Calculated properties

## isolated Zr atom adsorbed at the B-type ledge of Cu(111) (triangular microfacet geometry)
transition-state theory on r²SCAN+rVV10 results
remark: this method missed its lab check on barriers; the adatom is metastable, as it's lower once it enters or rearranges the surface; the prefactor is assumed, and may be tenfold off
rate per path of descending the step by exchange (25 °C): 7.9e+10 s⁻¹

## zinc blende ZnS, Au_Zn, total magnetic moment 2 μB for q = +1 and 1 μB for q = 0
DFT-HSE06 results
mass-weighted displacement ΔQ between the charge states (+1/0): 1.92 amu^½ Å
largest displacement of an atom between the charge states (+1/0): 0.08 Å

## molybdenum (Mo) (Im-3m), vacancy-mediated Sc diffusion, occupying the Mo lattice site, associated with a missing Mo atom
DFT-r2SCAN results
remark: not checked against measurements
migration barrier (in all three dimensions): 1.41 eV
top of the highest hop in which the guest moves (above the lowest guest-vacancy pair): 0.73 eV
solute-vacancy binding energy (positive if they attract): 0.10 eV

## third transition state in the aqueous cleavage of the Si-N bond of Si(OSiH3)3-NHSiH3 (a cluster model of silicon oxynitride) by HO2⁻ (keeping its O-O bond), 3 further explicit waters, etchant at 1 mol/L, associative path; at this point: Si-N breaks
ωB97M-V/SMD//B3LYP-D4 results
Si-N Wiberg bond order (bond to the leaving group): 0.13
intrinsic atomic orbital charge on the central Si: 1.88 e
intrinsic atomic orbital charge on the leaving N: -0.99 e

## α-cristobalite SiO2 cut along the (101) plane and hydroxylated to 4.9 Q³ Si–OH groups per nm², etch step (*O)3SiF + HF(g) + H2O(g) → (*O)2SiF2 + *OH + H2O(g) (HF breaking the Si-O back bond, with H2O as the proton's relay; biaxially strained by +2%), in-plane cell area of 1.70 nm²
HSE06-D3(BJ)//r²SCAN+rVV10 with a CCSD(T) cluster correction results
remark: r2SCAN+rVV10 missed its lab check on barriers; a better way to the gas may need less; a higher saddle may lie on the way; a lower path may exist
overall barrier (largest rise from any state to a later one, desorption included): 1.38 eV

## gaseous IrMeF, name: fluoro(methyl)iridium
G0W0@ωB97X-D3(BJ)//ωB97X-D3(BJ) results
remark: not checked against measurements; a ground state's spin is unsure
binding energy of occupied level 1 (counted from the highest, with levels of like energy grouped): 9.1 eV
binding energy of occupied level 2 (counted from the highest, with levels of like energy grouped): 9.1 eV
binding energy of occupied level 3 (counted from the highest, with levels of like energy grouped): 9.4 eV
binding energy of occupied level 4 (counted from the highest, with levels of like energy grouped): 9.5 eV
binding energy of occupied level 5 (counted from the highest, with levels of like energy grouped): 9.6 eV
binding energy of occupied level 6 (counted from the highest, with levels of like energy grouped): 9.9 eV

## La:HfO2 in the antipolar Pbca phase, 6.25 cation% La, with compensating V_O on 1.56% of O sites, Hf30La2O63 SQS supercell, one configuration, matched to the polar phase's (001) plane at -3% biaxial strain, own lowest-energy orientation
DFT-PBEsol results
remark: not checked against measurements
energy relative to the polar Pca21 film: -74.5 meV per formula unit

## Si–P bond cleavage of the SiF3–PH2 cluster (P-doped Si model) by HF2⁻ in water, explicit solvation by 3 further H2O, 1 mol dm⁻³ etchant, by an associative mechanism
ωB97M-V/C-PCM//B3LYP-D4 results
remark: this method missed its lab check
Gibbs energy of the product complex relative to the separated reactants (25 °C): -126.8 kJ/mol

## amorphous oxide with a metal composition of In:Ga:Zn = 5:1:6, O atom (bonded to 3 In and 1 Zn; 2.86 Å from the defect) at an O vacancy with one H 2.7 Å away (charge -1; as H on metal; the missing O was bonded to 1 In and 3 Zn; the metals nearest to the vacant site are Zn at 1.6 Å, Zn at 1.8 Å, In at 2.0 Å, Zn at 2.2 Å and Zn at 3.1 Å)
HSE06 on r²SCAN geometries results
remark: such values missed their lab check; a learned potential made the glass; it may ionize in a larger cell; metals trap two of the electrons, and in HSE06 such forms are almost never as stable as charge +1; the sign means little, as η is near 1
quadrupole coupling C_Q of ¹⁷O: 1.46 MHz

## bare TiN(100), ordered monolayer of the alcohol C4H10O (R-OH → RO* + ½ H2, R = butyl), 3.2 molecules per nm², 2 per cell
BEEF-vdW on rev-vdW-DF2 geometries results
remark: not checked against measurements
reaction energy per molecule (from the uncoated surface and the gas, negative if favourable): -1.34 eV
work function of the uncoated surface: 3.14 eV

## rhodium (Rh) (Fm-3m), cleavage fracture along a (111) sheet of F_i defects, 4.0 F atoms/nm² (1 per 4 primitive surface cells), charge-neutral supercell, cleaved between atomic layers 2.19 Å apart
DFT-r2SCAN results
remark: not checked against measurements; r2SCAN probably overstates the clean faces' magnetism
change in the rigid work of separation per F atom (from the pure crystal's): -3.85 eV
peak traction (in rigid separation): 17.7 GPa
relative change in the peak traction (from the pure crystal's): -48.8 %

## a-Nb2O5, reaction Nb-O + NH3 → Nb-NH2 + H-O of one molecule with one Nb-O bond, one bond chosen for product stability, 1.86 Å long, coordination 5 O at the attacked Nb and 2 Nb at the leaving O, angle at that O 110°
rev-vdW-DF2 on r²SCAN+rVV10 geometries results
remark: barely checked against measurements; a learned potential made the glass; other bonds change too; probably about 0.2 eV too low, to judge by coupled cluster on molecules; the search is unsure in glasses with a metal; the attacked bond doesn't fully break; counted from a lower form of the glass
transition-state energy (relative to the free gas and the empty glass): 0.31 eV

## ruthenium aluminide (RuAl) (Pm-3m), I_i, another low site, I takes a site of Al and pushes that atom out, I next to 7 Ru and 5 Al, host Al/Ru displaced off the lattice sites, 0.13 Å from the nearest ideal Al site
DFT-r2SCAN results
vibrational energy ħω of I in the fixed host (lowest of three modes): 24 meV
vibrational energy ħω of I in the fixed host (middle of three modes): 25 meV
vibrational energy ħω of I in the fixed host (highest of three modes): 26 meV

## amorphous In-Ga-O with In:Ga = 1:1, O atom (neighbours Ga at 1.84 Å (which has 4 O), In at 2.07 Å (5 O), In at 2.24 Å (6 O)), melt-quench model no. 6, without defects
HSE06 ΔSCF on r²SCAN geometries results
remark: not checked against measurements; a learned potential made the glass
core-level O 1s binding-energy shift (relative to its element's mean in the defect-free film): 0.01 eV

## gas-phase dissociative ionization e⁻ + LaCp2Br → LaCp2 + Br⁺ + 2 e⁻
ωB97M-V//ωB97X-D3(BJ) results
remark: not checked against measurements
thermochemical threshold energy at 0 K: 16.54 eV

## interstitial hydrogen near the interface between HfO2 and Si(001), 0.1 Å into the amorphous HfO2 from interface 2, the lower (001) face of Si against HfO2, bonded to 2 Si at charge +1, bonded to 1 Si at charge -1
HISS results
remark: one site in one model; the same calculation in HSE06 missed its lab check
transition level above valence band of Si (+1/-1): 0.65 eV

## amorphous In-Zn-O with In:Zn = 1:2, In atom (with a share of the trapped electrons; neighbours O at 2.06, 2.07, 2.23 and 2.27 Å; nearest metal In at 2.66 Å; 2.91 Å from the defect) at interstitial H (charge -1; as a hydroxyl; nearest metals Zn at 2.4 Å, Zn at 2.5 Å, In at 2.9 Å, Zn at 3.0 Å and In at 3.1 Å)
LAK ΔSCF on r²SCAN geometries results
remark: not checked against measurements; a learned potential made the glass; it may ionize in a larger cell; metals trap two of the electrons, and in HSE06 such forms are almost never as stable as charge +1; includes a lasting rearrangement of the glass; without the cell's charged background, about 0.2 eV higher per unit of positive charge
core-level In 3d binding-energy shift (relative to its element's mean in the defect-free film): -0.47 eV

## CpRu(CO)2(C2H5) + PH3 gas-phase protolysis to Ru(C2H5)(PH2)(CO)2 + CpH
ωB97X-D3(BJ) results
Ru-P distance (new bond in the first product): 2.30 Å
Ru-P Mayer bond order (new bond in the first product): 1.18
Hirshfeld charge on the Ru in the first product: 0.28 e
H-C distance (new bond in the second product): 1.11 Å
H-C Mayer bond order (new bond in the second product): 0.92

## surface step Ti(CH3)Cl3* → TiCl3* + CH3* on Si-terminated C54-TiSi2(111) with a preadsorbed N(CH3)2 coverage of 3.7 nm⁻², A = 1.36 nm²
r²SCAN+rVV10//rev-vdW-DF2 results
remark: the same calculation in rev-vdW-DF2 missed its lab check on clean surfaces' barriers; the barrier may be far too high, as the path may not begin at the reactant's lowest pose; any barrier to entering the layer is left out
energy of the transition state relative to the gas-phase reactant: 0.01 eV

## hexagonal gallium nitride, Ca_Ga–P_N center, charge 0, spin 1/2, about C3v symmetry, nucleus: Ga with 3 N at 1.91 to 1.95 Å and 1 P at 2.23 Å, 2.23 Å from the atom with the most spin, mean of 3 alike
r²SCAN on HSE06 geometries results
remark: the isotropic part lacks core polarization; in a test radical the isotropic part was over 25% off the all-electron value
isotropic ⁶⁹Ga hyperfine coupling a: -52.4 MHz
axial ⁶⁹Ga hyperfine coupling b (A∥ = a + 2b): 1.09 MHz

## (0001) surface of α-Al2O3, hydroxylated with 15.3 bridging OH per nm², reaction O-H* + O-Ta(NMe2)4* → (O)2Ta(NMe2)3* + HNMe2 (later ligand exchange; following O-H* + Ta(NMe2)5 → O-Ta(NMe2)4* + HNMe2; the grafted Ta is bonded to one O of the surface), simulation cell of area 1.37 nm²
transition-state theory on rev-vdW-DF2//r²SCAN+rVV10 results
remark: r2SCAN+rVV10 missed its lab check on barriers; a lower path may exist
log10 of the rate constant of crossing the barrier in s⁻¹ (100 °C): 6.4
log10 of the rate constant of crossing the barrier in s⁻¹ (200 °C): 7.8
log10 of the rate constant of crossing the barrier in s⁻¹ (300 °C): 8.7
log10 of the rate constant of crossing the barrier in s⁻¹ (400 °C): 9.4

## gas-phase electron-impact dissociative ionization WOF4(AsH3) + e⁻ → F⁺ + WOF3(AsH3) + 2e⁻
CCSD(T)//ωB97X-D3(BJ) results
remark: not checked against measurements; some of this molecule's thresholds have a large triples correction
thermochemical threshold energy at 0 K: 22.45 eV

## gold (Au) (Fm-3m), Sn_Au–v_Au center, in the lowest-energy configuration along its migration path
DFT-r2SCAN results
remark: a rival form or path lies close; the same calculation in PBEsol missed its lab check
lowest principal value of the elastic dipole (positive if it expands the crystal): -3.3 eV
middle principal value of the elastic dipole (positive if it expands the crystal): -2.8 eV
highest principal value of the elastic dipole (positive if it expands the crystal): -2.7 eV

## hafnon (hafnium silicate), F_O–P_Si center, charge +1, spin 1/2, about Cs symmetry, nucleus: O with 1 P at 1.54 Å and 2 Hf at 2.26 Å, 1.54 Å from the atom with the most spin
r²SCAN on HSE06 geometries results
remark: this charge is never the stable one; in a test radical the isotropic part was over 25% off the all-electron value
isotropic ¹⁷O hyperfine coupling a: -60.6 MHz
axial ¹⁷O hyperfine coupling b (A∥ = a + 2b): -15.3 MHz

## diethylzinc on a clean ruthenium (10-10) surface, not dissociated, surface concentration 1.09E14 cm-2
rev-vdW-DF2 results
remark: the same calculation in r2SCAN+rVV10 missed its lab check; at best metastable, as a reacted form is lower in r2SCAN+rVV10
adsorption energy (negative if bound): -2.53 eV

## Ge(110), each top Ge atom capped by one H, after adsorption of 8.8 H nm⁻², cell area 1.36 nm²
r²SCAN+rVV10 results
remark: a rebuilt layer, which a real surface needn't reach; this method missed its lab check on level shifts
shift of the vacuum level from the unmodified surface (against the potential deep in the slab): 0.06 eV

## pristine (-111) facet of m-HfO2, Mg atom (bonded to 3 C, and to 3 O of the surface) of intact adsorbed MgCp2, at a coverage of 0.76/nm²
PBEsol ΔSCF on r²SCAN+rVV10 geometries results
remark: not checked against measurements; partly dissociated, with a bond stretched by over 18%
core-level Mg 2p3/2 binding-energy shift (relative to Mg bonded to 10 C in gaseous MgCp2): -1.28 eV

## hydrogenated amorphous silicon carbide (a-SiC:H, 42 at.% H, Si40C44H60 cell), reaction Si-CH3 + CH3OH → Si-OCH3 + CH4 of one molecule with one Si-CH3 bond, single typical site, bond length 1.86 Å, first shell of target Si: 4 C, of leaving C: 3 H and 1 Si, angles to the bond at C: 107°, 113°, 114°
r²SCAN+rVV10 results
remark: the glass is a bond-switching model
zero-point correction to the energy of the molecule beside the bond before it reacts (relative to the free gas and the empty glass): 0.09 eV
zero-point correction to the transition-state energy (relative to the free gas and the empty glass): -0.01 eV
zero-point correction to the reaction energy (from the free gas and the empty glass, with the by-product removed to the gas): 0.00 eV

## AlH* → Al* + H* on Pt(111)
r²SCAN+rVV10//rev-vdW-DF2 results
remark: the same calculation in rev-vdW-DF2 missed its lab check; no saddle, as the path falls straight to the products
energy of the proposed path's top above the adsorbed reactant: 0.20 eV

## the reaction SiHCl3* → SiHCl2* + Cl* on Si-terminated NiSi2(111) precovered with 15.6 Ni per nm², 1.15 nm² cell
r²SCAN+rVV10//rev-vdW-DF2 results
remark: the same calculation in rev-vdW-DF2 missed its lab check on clean surfaces' barriers; a reactant or product has no intact minimum
reverse activation barrier from the separately adsorbed products: 0.84 eV
energy of the transition state relative to the gas-phase reactant: -1.53 eV
energy of the transition state less that on the clean surface, both relative to the gas: -1.76 eV

## Si/Ti-terminated TiSi(210) with one Si atom 3.4 Å below the surface replaced by Sb, in the b < c < a setting
rev-vdW-DF2 results
height of Sb above the clean surface's top atoms: -3.26 Å
displacement of Sb from the lattice site: 0.15 Å
distance from Sb to the nearest Si: 2.59 Å
distance from Sb to the nearest Ti: 2.61 Å
Bader charge of Sb: -1.02 e
largest displacement of a host atom: 0.22 Å

## molybdenum phosphide (MoP) (P-6m2), freestanding 1.12-nm-thick (10-10)-oriented thin film, 8-atomic-layer slab, asymmetric termination, ordered O adsorption on the P-terminated top side at a coverage of 9.7 × 10¹⁴ atoms/cm²
PBEsol on rescaled r²SCAN geometries results
density of states at the Fermi level (per atom of the conductor): 0.463 states/(eV atom)